First-principles data

CaScCu2Ge2 (space group P-3m1), (11-20) surface, 6.3 Å film by HSE03 -> calculated bandgap 0.00 eV
zinc blende germanium carbide (space group F-43m) by GW (G0W0@PBE) -> calculated bandgap 2.24 eV
V2In (space group I4/mmm), (110) slab, d_slab = 4.5 Å by HSE06 -> calculated bandgap 0.00 eV
SnGe3S4Se4 (space group P222) by r2SCAN50 -> calculated bandgap 4.73 eV